Computed values

Ge₄SSe₃ (Pm, #6) (+0.5% [001] uniaxial strain) was studied in LDA (remark: doubtful), where its direction-averaged hole mass m_h (harmonic mean) equals 0.548 m_e.